| formula | system | theory | remark | result |
|---|---|---|---|---|
| hydroxylated monoclinic HfO2(-111), with 2.3 terminal OH and 2.3 bridging OH per nm² | F atom (bonded to Hf of the surface) of reacted CF2 (split into CHF (with H from the slab, on O) and F (on Hf)), coverage 0.76 per nm² | PBEsol ΔSCF on r2SCAN+rVV10 geometries | its lab check passed, but had no case like this; other products may be lower | BE(F 1s) relative to E_vac of the surface prior to adsorption (single-line experimental calibration) 689.34 eV |
| fluorinated α-Al2O3(0001), with 5.1 terminal F and 5.1 bridging F per nm² | surface F atom (bonded to Al; level with the surface's top heavy atom; one of 7 alike) | PBEsol ΔSCF on r2SCAN+rVV10 geometries | its lab check passed, but had no case like this | F 1s ionization potential (IP, relative to vacuum, aligned to one experimental line) 692.58 eV |